With r2SCAN ΔSCF on r2SCAN+rVV10 geometries, we obtain for a Cl atom (bonded to Ta; Cl-Ta 2.22 Å) of intact adsorbed TaCl5 on bare β-Si$_3$N$_4$ (0001) surface (θ = 0.67 nm⁻²) (remark: its lab check passed, but had no case like this; the surface is metastable, as it has a lower form; partly dissociated, with a bond stretched by over 18%; less sure, as electrons probably drifted into a level that the hole pulls down) a Cl 2p3/2 core-level binding energy (CLBE, from the surface's pre-adsorption vacuum level, aligned to one measured peak) of 205.49 eV.

Calculations on Si$_2$H$_6$* → SiH$_3$SiH$_2$* + H* on Ru(0001) already carrying 11.8 × 10¹⁴ F adatoms/cm² (periodic surface cell of 1.02 square nanometres) with harmonic transition-state theory on optB88-vdW//rev-vdW-DF2 (remark: the same calculation in rev-vdW-DF2 missed its lab check on clean surfaces' barriers; the barrier may be too high, as the path starts above the reactants' lowest state; any barrier to entering the layer is left out; an earlier saddle may be higher) yield a log₁₀ of the reaction probability per gas-surface collision at 300 °C, without blocking by the layer of 0.0.